Simulation summary

## TlLuGeS3 (P21/m)
r²SCAN+rVV10 results
computed least direct gap: 1.50 eV
computed band gap with spin-orbit coupling: 1.22 eV

## RbAgNpSe₃ (#63)
hybrid DFT (HSE06) results
computed least direct gap: 1.69 eV

## SrCuCrSe₃ (#63)
hybrid DFT (HSE06) results
computed least direct gap: 0.66 eV

## CaMnIn₄S₈ (#160)
hybrid DFT (HSE06) results
computed least direct gap: 0.77 eV

## Bi₁₂O₁₆F₅ (#2)
hybrid DFT (HSE06) results
computed least direct gap: 1.38 eV
computed band gap with spin-orbit coupling: 1.09 eV

## C₁₄H₁₅N₃OS (#4)
hybrid DFT (HSE06) results
computed least direct gap: 3.72 eV
computed band gap with spin-orbit coupling: 3.70 eV

## Tl₂CaMnCl₆ (#148)
hybrid DFT (HSE06) results
computed least direct gap: 5.17 eV
computed band gap with spin-orbit coupling: 4.81 eV

## Bi₆MoO₁₂ (#148)
hybrid DFT (HSE06) results
computed least direct gap: 2.98 eV
computed band gap with spin-orbit coupling: 2.44 eV
computed least direct gap with spin-orbit coupling: 2.77 eV

## Tl₃PaPu₂Te₆ (#12)
hybrid DFT (HSE06) results
computed least direct gap: 0.70 eV

## Pb₄Os₆O₁₉ (#197)
hybrid DFT (HSE06) results
computed least direct gap: 0.99 eV

## LiZnAcF6 (P312)
hybrid DFT (HSE06) results
computed least direct gap: 7.76 eV
computed band gap with spin-orbit coupling: 7.65 eV
computed least direct gap with spin-orbit coupling: 7.66 eV

## C12H13BN8 (P21)
hybrid DFT (HSE06) results
computed least direct gap: 5.17 eV
computed band gap with spin-orbit coupling: 5.16 eV

## KLiPbF₄ (#11)
hybrid DFT (HSE06) results
computed least direct gap: 5.75 eV
computed band gap with spin-orbit coupling: 5.35 eV
computed least direct gap with spin-orbit coupling: 5.37 eV

## BaMnO2 (Pnma)
r²SCAN+U results
computed least direct gap: 1.83 eV

## K2CaCl4 (Pbam)
r²SCAN+rVV10 results
computed least direct gap: 5.75 eV

## K4NiP2S8 (P-1)
hybrid DFT (HSE06) results
computed least direct gap: 3.06 eV
computed band gap with spin-orbit coupling: 3.01 eV